DFT results

clean Cu(111) single-crystal surface, ordered monolayer of the phosphonic acid C12H27O3P (R-PO(OH)2 → RPO3* + H2, R = dodecyl), coverage 3.64 molecules nm⁻², 1 per surface cell by optB88-vdW on rev-vdW-DF2 geometries (remark: not checked against measurements; noisy by about 0.05 eV) → work function of the uncoated surface 5.08 eV
clean Mo(110) single-crystal surface, ordered monolayer of the phosphonic acid C12H24F3O3P (R-PO(OH)2 → RPO3H* + ½ H2, R = 12,12,12-trifluorododecyl), coverage 4.09 molecules nm⁻², 2 per surface cell by optB88-vdW on rev-vdW-DF2 geometries (remark: not checked against measurements; noisy by about 0.05 eV) → work function of the uncoated surface 4.86 eV